Simulation summary

1. α-cristobalite SiO2(101) with 4.9 single silanols per nm², etch step (*O)3Ti(OH) + HF(g) + H2O(g) → (*O)3TiF + H2O(g) + H2O(g) (HF replacing OH, with H2O as the proton's relay; Ti in place of the reacting Si atom), 1.63 nm² cell: RPBE//r2SCAN+rVV10 (remark: r2SCAN+rVV10 missed its lab check on barriers; a barrierless path may exist; a higher saddle may lie on the way; the saddle covers only a later part of the step) forward barrier from the starting geometry of the path -0.07 eV, ΔE_TS vs. isolated reactants -0.89 eV, overall energy barrier (largest increase from any state to a subsequent one, including desorption) 0.65 eV